DFT results

## NaFeAs [P4/nmm], Cu incorporated on the Fe sublattice, with 25% copper
SCAN results
remark: doubtful: the cells may be in different spin or electronic states, so their differences needn't come from the stated change
DOS within ~0.4 eV of E_F: 0.335 states/eV per atom
DOS spin polarization near E_F: 7.06 %
M_tot per cell: 9.027 μB
largest atomic spin magnetic moment: 2.885 μB

## TiNbCN [R3m], neutral Nb vacancy, 28-atom cell
PBEsol results
DOS within ~0.4 eV of E_F: 0.286 states/eV per atom

## 1T-PtSe₂ [P-3m1], neutral Se vacancy, (0001)-oriented, in-plane biaxial strain of +1.6%, supercell size 27 atoms
PBE+D3(BJ) results
DOS within ~0.4 eV of E_F: 0.363 states/eV per atom

## Mo₃CP₂ [R32], S incorporated on the C sublattice, 1 in every 4 substituted
r²SCAN results
DOS within ~0.4 eV of E_F: 0.432 states/eV per atom

## Hf₂ZrN₂ [R-3m]
PBE results
DOS within ~0.4 eV of E_F: 0.422 states/eV per atom

## TaAlB₄ [Pmmm], neutral Al antisite on the B site (site 1 of 2), supercell of 24 atoms
PBE results
DOS within ~0.4 eV of E_F: 0.214 states/eV per atom

## VMoGe₄ [P2₁/m]
r²SCAN results
DOS within ~0.4 eV of E_F: 0.429 states/eV per atom

## Pt2Si [I4/mmm]
PBE results
DOS within ~0.4 eV of E_F: 0.265 states/eV per atom

## MgCrPBr [Pmm2]
r²SCAN results
DOS within ~0.4 eV of E_F: 0.357 states/eV per atom
DOS spin polarization near E_F: 100 %
largest atomic spin magnetic moment: 3.768 μB

## Th₄AsP₃Te₄ [I-42m]
r²SCAN results
remark: doubtful
DOS within ~0.4 eV of E_F: 0.234 states/eV per atom

## SnC [P3m1]
PBE results
DOS within ~0.4 eV of E_F: 0.108 states/eV per atom

## Sc₂MnAlC [P4/mmm]
PBEsol results
DOS within ~0.4 eV of E_F: 0.435 states/eV per atom